Crystal & System & Functional & Remark & Sliding barrier [meV per unit cell] & Sliding barrier per area [meV/Å²] \\
\hline
antiparallel BL HfS$_2$ in the AbC AcB → AbC BaC sliding transition & compressed along the stacking direction at 2 GPa, stacking written bottom first, anions in caps & rev-vdW-DF2 & not checked against measurements; this method probably binds layers somewhat too strongly & 22.57 & 1.992 \\